First-principles data

When Sc2ZnTiO6 (R-3) is calculated with MS-B86bl, the hole eff. mass (directional harmonic avg.) is 1.137 mₑ.
When KICl2 (R-3m) is calculated with LDA (VWN), the hole eff. mass (directional harmonic avg.) is 1.410 mₑ.